First-principles data

TiP in P63/mmc | DFT (r2SCAN) | mean Bader basin volume (Ti) 9.7 Å³ | mean Bader basin volume (P) 22.0 Å³